DFT results

## hexagonal Mo₂Ru₃W (112̄0) surface (P6̄m2), 8.2 Å film
DFT (PBEsol) results
surface energy per unit area: 3.0 J/m²